Computed values

Compound	Symmetry	Case	Functional	Remark	Result
Pd2Si	P-62m	Os on Pd's site, the lowest of the inequivalent sites, rich limits set by the pure elements or spontaneous vacancies, ignoring other compounds	r²SCAN	not checked against measurements	defect formation energy of dissolved Os, Pd-rich chemical potentials, bulk Os reference 1.52 eV; defect formation energy of dissolved Os, Si-rich chemical potentials, bulk Os reference 0.48 eV
an extra Pd atom in amorphous W64B20N16	-	relaxed from the largest voids, mean over sites	PBEsol on r²SCAN geometries	not checked against measurements; a learned potential made the glass	E_sol (ref. bulk Pd) 0.67 eV
TaN	P-62m	Re on Ta's site, the lowest of the inequivalent sites	optB86b-vdW on r²SCAN geometries	not checked against measurements; may not be converged with the cell's size	defect formation energy of dissolved Re, chemical potentials fixed by bulk Re and bulk Ta 3.16 eV
titanium silicon carbide (Ti3SiC2)	P6_3/mmc, no. 194	Sb(i) defect	r²SCAN	not checked against measurements; it pushes an atom of Si off its site	dissolution energy of Sb, referenced to bulk Sb 1.45 eV